{"compound": "ScOs3Be2Al6", "space_group": "P6/mmm", "system": "(20-21) surface", "method": "r2SCAN", "E_surf [J m⁻²]": 1.74}
{"compound": "(001)-oriented CsAu3Ga4 surface", "space_group": "#123", "system": "a different cut", "method": "r2SCAN+rVV10", "E_surf [J m⁻²]": 0.56}
{"compound": "(110)-oriented AlSbO4 surface", "space_group": "#109", "method": "r2SCAN", "E_surf [J m⁻²]": 1.49}
{"compound": "Al2SiTe", "space_group": "I-42d", "system": "(110) surface", "method": "r2SCAN+rVV10", "E_surf [J m⁻²]": 0.84}
{"compound": "(110)-oriented Y2BiO surface", "space_group": "#129", "method": "r2SCAN", "E_surf [J m⁻²]": 0.86}
{"compound": "(001)-oriented WPt3 surface", "space_group": "#8", "method": "r2SCAN", "E_surf [J m⁻²]": 2.30}
{"compound": "(110)-oriented Y3Ga5O12 garnet surface", "method": "r2SCAN", "E_surf [J m⁻²]": 1.98}
{"compound": "(11-20)-oriented PbCoMnF6 surface", "space_group": "#149", "method": "r2SCAN", "E_surf [J m⁻²]": 0.47}
{"compound": "(11-1)-oriented Cs6Pb5GaBr18 surface", "space_group": "#2", "method": "r2SCAN+rVV10", "E_surf [J m⁻²]": 0.21}
{"compound": "(110)-oriented ZrPtSn surface", "space_group": "#216", "method": "r2SCAN+rVV10", "E_surf [J m⁻²]": 2.15}
{"compound": "(021)-oriented LuNi3B2 surface", "space_group": "#65", "system": "without spin polarization", "method": "r2SCAN", "E_surf [J m⁻²]": 2.02}
{"compound": "(100)-oriented K2AlH5 surface", "space_group": "#123", "method": "r2SCAN", "E_surf [J m⁻²]": 0.30}
{"compound": "Ti5Si", "space_group": "R32", "system": "(10-11) surface", "method": "r2SCAN", "E_surf [J m⁻²]": 2.22}
{"compound": "(110)-oriented KLa3S2F6 surface", "space_group": "#99", "method": "r2SCAN", "E_surf [J m⁻²]": 0.57}
{"compound": "(11-1)-oriented ordered Li3Ba0.5Ca1.5PN4 surface", "space_group": "#14", "method": "r2SCAN", "remark": "may be polar", "E_surf [J m⁻²]": 0.98}
{"compound": "(100)-oriented ZnIr2S4 surface", "space_group": "#227", "method": "r2SCAN", "remark": "may be polar", "E_surf [J m⁻²]": 1.22}
{"compound": "(11-1)-oriented SrPb2Cd2S3F4 surface", "space_group": "#5", "method": "r2SCAN", "E_surf [J m⁻²]": 0.47}
{"compound": "(001)-oriented BaAgZnAlTe4 surface", "space_group": "#82", "method": "r2SCAN+rVV10", "remark": "perhaps lowered by a distortion", "E_surf [J m⁻²]": 0.65}
{"compound": "Ba6Ca2HgSe3O18", "space_group": "Immm", "system": "(150) surface", "method": "r2SCAN", "E_surf [J m⁻²]": 0.90}
{"compound": "(103)-oriented chalcopyrite BeSiSb2 surface", "space_group": "#122", "method": "r2SCAN+rVV10", "remark": "may be polar", "E_surf [J m⁻²]": 1.05}
{"compound": "La3AgO6", "space_group": "P2/m", "system": "(110) surface", "method": "r2SCAN", "E_surf [J m⁻²]": 0.76}
{"compound": "(111)-oriented Mo3In surface", "space_group": "#223", "method": "r2SCAN", "E_surf [J m⁻²]": 2.59}
{"compound": "(0001)-oriented ReN2H surface", "space_group": "#160", "method": "r2SCAN+rVV10", "remark": "perhaps lowered by a distortion", "E_surf [J m⁻²]": 1.21}
{"compound": "Ag23RhSnSb7O32", "space_group": "C2", "system": "(100) surface", "method": "r2SCAN", "E_surf [J m⁻²]": 0.76}